First-principles data

Q: What does r2SCAN meta-GGA give for an O atom (bonded to 1 Ga and 3 Zn; 3.41 Å from the defect) at an O vacancy (charge 0; the missing O was bonded to 2 Ga and 1 Zn; nearest metals Zn at 1.5 Å, Ga at 1.9 Å, Ga at 2.4 Å, Ga at 2.9 Å and Zn at 3.2 Å) in amorphous Ga-Zn mixed oxide with a molar Ga-to-Zn ratio of 1:2 (remark: such values missed their lab check; a learned potential made the glass; includes a lasting rearrangement of the glass)?
A: The C_Q(¹⁷O) is 3.58 MHz and the quadrupolar asymmetry parameter ηQ is 0.60.

Q: What does LAK on r²SCAN geometries give for an O atom (bonded to 3 In and 1 Ga; 3.24 Å from the defect) at interstitial H (charge +1; as a hydroxyl; nearest metals Ga at 2.3 Å, In at 2.7 Å, In at 2.7 Å, In at 2.9 Å and In at 2.9 Å) in amorphous indium gallium zinc oxide with an atomic ratio of In:Ga:Zn = 3:1:2 (remark: such values missed their lab check; a learned potential made the glass; includes a lasting rearrangement of the glass)?
A: The C_Q(¹⁷O) is 2.42 MHz.

Task: estimate the HSE06 on r²SCAN geometries result for beryllium-doped silicon (Fd-3m) with a substitutional dopant concentration of 3.9×10²⁰ cm⁻³ (0.781 at.%) (periodic array of neutral dopants, at the undoped r2SCAN lattice, no spin-orbit coupling) (remark: not checked against measurements).
Answer: Fermi level position below the valence band maximum 0.216 eV and depth of the Fermi level below the CBM 1.229 eV

Q: What does RPBE ΔSCF on r²SCAN+rVV10 geometries give for a surface Ti atom (bonded to 10 Ti, and to Si of the adsorbate; 0.3 Å below the adsorbate-free surface's top heavy atom) beside the adsorbed product of the step SiH4 → SiH3* + H* on bare Ti(0001) (coverage 0.84 per nm²) (remark: its lab check passed, but had no case like this; the product may have lower forms)?
A: The Ti 2p3/2 binding energy (referenced to the Fermi level, calibrated to one measured line) is 453.38 eV and the Ti 2p3/2 CLS relative to the substrate component is -0.35 eV.

Task: estimate the r2SCAN meta-GGA result for cleavage on the (11-20) plane of SiO2 (space group P3121) (α-quartz structure, a corrugated cut whose sides interlock by 1.05 Å, with O outermost on both sides) (remark: not checked against measurements).
Answer: maximum traction under rigid separation 55.0 GPa and opening δ at σ_max 0.56 angstrom

Task: estimate the harmonic transition-state theory on r²SCAN+rVV10//rev-vdW-DF2 result for the reaction MoO2(acac)2* → MoO(acac)2* + O* on Mo(110) precovered with 1.7 acac per nm² (1.75 nm² cell, acac: acetylacetonate) (remark: the same calculation in rev-vdW-DF2 missed its lab check on clean surfaces' barriers; the saddle has no imaginary mode on a rigid slab; the layer rearranges into a higher form than its reference, and a lower one may exist; the search may have missed a lower arrangement of the layer; may be too fast, as any rise to the separated fragments isn't counted).
Answer: lg(k_fwd/s⁻¹) at 200 °C 3.9, lg(k_fwd/s⁻¹) at 300 °C 5.4, lg(k_fwd/s⁻¹) at 400 °C 6.4 and decadic logarithm of the reactive sticking coefficient at 300 °C in the absence of blocking by the layer 0.0

Task: estimate the r²SCAN on HSE06 geometries result for a Ti(Hf) center in Hf1 O4 Si1 (space group I4₁/amd, #141) (charge -1, spin 1/2, about D2d symmetry, nucleus: O with 1 Si at 1.62 Å and 2 Hf at 2.12 to 2.25 Å, 4.05 Å from the atom with the most spin, mean of 8 alike) (remark: in a test radical the isotropic part was over 25% off the all-electron value).
Answer: isotropic hyperfine parameter a for ¹⁷O -0.32 MHz and A_dip(¹⁷O) (A∥ = A_iso + 2A_dip) -0.19 MHz

Q: What does rev-vdW-DF2 with HSE06 band edges give for interstitial C in Ge4SeS3 (space group P-1) (an ordered alloy, with the pure elements as reservoirs) (remark: a lower state may be missing; not checked against measurements)?
A: The midgap formation energy is 2.78 eV and the ground-state defect charge for EF − EV = Eg/2 is -2 e.